{"compound": "NiSb2(010)/Gd3NbO7(100) contact", "method": "r2SCAN+rVV10 with HSE06 band edges", "remark": "this method failed a lab check: a barrier's change between two metals on one substrate; 4f levels left out", "n-type Schottky barrier [eV]": 1.25, "p-type Schottky barrier [eV]": 3.01}